According to WC, the Ni_Rh defect in barium calcium rhodium oxide (Ba3CaRh2O9) in #164 (sublattice concentration 1/4) (remark: doubtful: it includes the strain energy of another functional's geometry) has a ΔE_sub of 0.82 eV.
According to PET-OMAD-S (machine-learned potential), Sr substituting for La in La3HfBi5 in P63/mcm (1 in 12) has a ΔE_sub of 0.26 eV.
At the rev-vdW-DF2 level, the Cd_Au defect (next to 7 Al) in Co-Au-Al compound CoAu3Al6 in #156 (sublattice concentration 1/12) (remark: doubtful: it includes the strain energy of another functional's geometry) shows a ΔE_sub of 1.99 eV.
At the LDA level, the Bi_Si defect (site 1 of 2) in beta-B3Si (sublattice concentration 1/16) (remark: doubtful: it includes the strain energy of another functional's geometry) shows a ΔE_sub of 2.74 eV.
According to HSE, the Ta_Zr defect in NbZrO4F in #17 (sublattice concentration 1/4) (remark: doubtful: it includes the strain energy of another functional's geometry) has a ΔE_sub of 4.09 eV.
At the HSE level, the W_Ta defect in tantalum niobium silicide (Ta2Nb4Si5) in #15 (sublattice concentration 1/8) (remark: doubtful: it includes the strain energy of another functional's geometry) shows a ΔE_sub of 0.73 eV.
According to GGA-PBEsol, the Pb_Sn defect (site 3 of 4) in Mg-La-Sn compound MgLa2Sn9 in #123 (sublattice concentration 1/18) has a ΔE_sub of 0.25 eV.
At the PET-OMat-S (machine-learned potential) level, the Fe_Al defect (11-fold site) in Cu-Al compound Cu2Al3 in #164 (sublattice concentration 1/18) shows a ΔE_sub of 0.35 eV.